Simulation summary

r2SCAN with HSE06 band edges run on Zr5Si3–CdS (10-10) interface (remark: this method failed a lab check: a barrier's change between two contacts on one III–V crystal; this method failed a lab check: a barrier's change between two nitrides or other such compounds on Si or Ge) finished: electron barrier = 0.194 eV, hole barrier = 1.97 eV